Computed values

Na2O2 (space group I41/acd) was studied in r²SCAN, where its density equals 2.48 g/cm³, its energy above competing phases equals 16 meV/atom and its cohesive energy equals 3.14 eV/atom. In experiments on Na2O2 (hexagonal, P-62m), the density is 2.55 g/cm³.
Y3Bi5O8I8 (space group Cmm2) was studied in r²SCAN+rVV10, where its density equals 7.03 g/cm³ and its cohesive energy equals 4.33 eV/atom.
the Au-Al-Pb compound Au2Al3Pb (space group P4/nmm) was studied in r²SCAN, where its density equals 9.52 g/cm³, its energy above competing phases equals 35 meV/atom, its cohesive energy equals 3.75 eV/atom and its states at Fermi level equals 0.36 per eV per atom.
ZnAl2GeN4 (space group I-4) was studied in r²SCAN, where its density equals 4.75 g/cm³, its energy above competing phases equals 22 meV/atom and its cohesive energy equals 4.92 eV/atom.
Within r²SCAN, titanium copper zinc silicide (Ti2CuZnSi2) (space group Pmn21) is found to have a density of 5.55 g/cm³, a cohesive energy of 4.51 eV/atom and a states at Fermi level of 0.458 per eV per atom.
Within r²SCAN+rVV10, lithium magnesium chloride (Li2MgCl4) (space group Cmmm) is found to have a density of 2.24 g/cm³, an energy above competing phases of -2 meV/atom and a cohesive energy of 3.64 eV/atom.
Within r²SCAN, TlBa2W2ReO12 (space group C2/c) is found to have a density of 6.56 g/cm³, an energy above competing phases of 6 meV/atom and a cohesive energy of 6.00 eV/atom.
BaSi7N10 (space group P1) was studied in r²SCAN, where its density equals 3.90 g/cm³, its energy above competing phases equals 104 meV/atom and its cohesive energy equals 5.83 eV/atom.
Within r²SCAN, Ni3Cu6Ag2Au2Al6 (space group Cmmm) is found to have a density of 8.77 g/cm³, an energy above competing phases of 42 meV/atom, a cohesive energy of 4.07 eV/atom and a states at Fermi level of 0.29 per eV per atom.
Within r²SCAN, Li6Ti12Cu2B32Br (space group R-3m) is found to have a density of 3.62 g/cm³, a cohesive energy of 5.99 eV/atom and a states at Fermi level of 0.115 per eV per atom.
Within r²SCAN+rVV10, copper cadmium zinc telluride (CuCdZnTe3) (space group P-3m1) is found to have a density of 6.12 g/cm³, an energy above competing phases of 104 meV/atom, a cohesive energy of 2.71 eV/atom and a states at Fermi level of 0.43 per eV per atom.
Ba4Nb6O13 (space group I4/mmm) was studied in r²SCAN, where its density equals 6.65 g/cm³, its energy above competing phases equals 29 meV/atom, its cohesive energy equals 6.52 eV/atom and its states at Fermi level equals 0.14 per eV per atom.